Simulation summary

Q: What does ωB97M-V//r²SCAN+rVV10 with a CCSD(T) cluster correction give for the reaction O-Mg(C5H5)* + H2O → O-Mg(OH)* + CpH (co-reactant's ligand exchange; following O-H* + MgCp2 → O-Mg(C5H5)* + CpH; the grafted Mg is bonded to one O and one OH of the surface) on α-cristobalite SiO2(101) with 4.9 single silanols per nm² (1.63 nm² cell) (remark: r2SCAN+rVV10 missed its lab check on barriers)?
A: The activation energy with respect to the adsorbed reactant is 0.87 eV, the transition-state energy relative to the separated reactants is -0.11 eV, the E_b,rev referenced to the adsorbed products is 0.68 eV and the overall activation energy, largest rise from any state to a later one, with desorption included is 0.87 eV.

Q: What does HSE06-D3(BJ)//r²SCAN+rVV10 give for the reaction Si2H6(g) → Si2H5* + H* (dissociative adsorption) at the two atoms of the upper terrace's last dimer (bare Si and bare Si) on clean Si(001)-(2×1) with rebonded SB steps (in-plane supercell area 4.73 nm²) (remark: r2SCAN+rVV10 missed its lab check on barriers; the steps were kept buckled, though a level form with spins is lower in some methods)?
A: The activation energy with respect to the adsorbed reactant is 0.34 eV, the transition-state energy relative to the separated reactants is -0.49 eV, the reverse activation energy is 2.06 eV and the ΔE‡_overall, largest rise from any state to a subsequent one is 0.34 eV.